Simulation summary

DD-PBE0 on HSE06 geometries gives Hf on Al's site next to La on Al's site in alpha-Al2O3 in R-3c (charge +2, spin 1/2, about C1 symmetry) a total spin population on the Al atoms of -0.02 electrons, a total spin population on the Hf atoms of 0.00 electrons, a total spin population on the La atoms of 0.03 electrons and a total spin population on the O atoms of 0.99 electrons.
DD-PBE0 on HSE06 geometries predicts that a zinc-for-aluminum substitution next to a carbon-for-nitrogen substitution in wurtzite AlN in P63mc, #186 (q = -1, S = 1/2, approximately C_3v symmetry) has a total spin population on the Al atoms of 0.05 electrons, a total spin population on the C atoms of 0.59 electrons, a total spin population on the N atoms of 0.24 electrons and a total spin population on the Zn atoms of 0.11 electrons.